Computed values

Crystal  Symmetry  Functional  Remark  Result
Ir3Ti2Mg  P4/mmm  DFT-r2SCAN  metallic, and in good metals electrons carry most of the heat  bulk-to-shear modulus ratio 1.92; vl 4.93 km s⁻¹; speed of sound (transverse waves) 2.73 km s⁻¹; mean sound velocity vm 3.05 km s⁻¹; characteristic Debye temperature Θ 368 K; minimum lattice thermal conductivity 0.95 W/(m K)
HfPdCu4  F-43m  DFT-r2SCAN  -  reflectivity (450 nm) 53 %; reflectivity (550 nm) 57 %; reflectivity (633 nm) 52 %; reflectivity (650 nm) 47 %